Crystal	Symmetry	System	Method	Result
BaBr₃CaCl₄Cs₄I	#38	-	r2SCAN meta-GGA	cell volume per atom 42.6 Å^3/atom
BeAs2	P21/c	(001) surface, 11.0 Å film	r2SCAN meta-GGA	calculated smallest valence-to-conduction band gap at the same k-point 0.443 eV